Simulation summary

Compound, Space group, Theory, Lightness in the CIE L*a*b* color space, Colour parameter a*, CIELAB b*, Chroma in the CIE L*a*b* colour space
MgNiSn, P4/nmm, DFT-r2SCAN, 66, 15, -4, 16
PdPt6Cu, Fm-3m, DFT-r2SCAN, 90, 0.00, 4, 4
Mg4Pd15Bi, P4/mmm, DFT-r2SCAN, 82, 1, 0.00, 1
Y2CuGa2, P4/mbm, DFT-r2SCAN, 75, 6, 4, 7